With r2SCAN+D3(BJ)-ATM, we obtain for Al4CO4 (Cmc21) a lowest optical phonon at the zone centre (negative if imaginary) of 158.2 cm⁻¹, a mean electronic relative permittivity of 3.141 and a long-wavelength refractive index (mean over directions) of 1.772. Measurements on Al4CO4 (orthorhombic) find a refractive index of 2.01 (at 589 nm, greatest principal value).
Calculations on ZrGe5N8 (R-3m) with DFT-r2SCAN (remark: without LO-TO splitting) yield a highest zone-center phonon of 852 cm-1.
Calculations on CsLaPbF6 (P3) with SevenNet-0 (machine-learned potential) (remark: without LO-TO splitting) yield a highest zone-center phonon of 362 cm-1.
Calculations on 3R-NbSe2 ((0001) biaxial strain, ε = -1%) with BEEF-vdW (remark: without LO-TO splitting) yield a highest zone-center phonon of 280 cm-1.
With rVV10, we obtain for Sn2ZrF8 (C2/m) ((001) biaxial strain, ε = -2.4%) (remark: without LO-TO splitting) a highest zone-center phonon of 574 cm-1.
Calculations on Sr2SCl2 (R-3m) with rVV10 yield a formation energy of -2.54 eV/atom.
Calculations on TiSi2C3 (P3m1) with TM yield a hole mass (harmonic mean over directions) of 0.768 m_e.
Calculations on La2Ag2ZnHgGa4 (C222) with DFT-PBEsol yield a formation energy of -0.50 eV/atom.
Calculations on VIr3 (Pm-3m) (at 6 GPa) with HSE12+SOC yield a lowest optical phonon at the zone centre (negative if imaginary) of 129.7 cm⁻¹.
With PET-OMAD-S (machine-learned potential), we obtain for TaMo (Fd-3m) (remark: without LO-TO splitting) a highest zone-center phonon of 236 cm-1.
Calculations on InGaO3 (R3c) (+1.5% biaxial strain parallel to (0001), zero out-of-plane strain) with SCAN+rVV10 yield a theoretical band gap of 2.05 eV. In experiments on unstrained InGaO3 (β-Ga2O3 type, C2/m), the band gap is 3.3 eV (approximate).
Calculations on CB4Cl6O (R3m) (under 4.5 GPa pressure) with r2SCAN+D3(BJ)-ATM yield a theoretical smallest direct gap of 4.337 eV.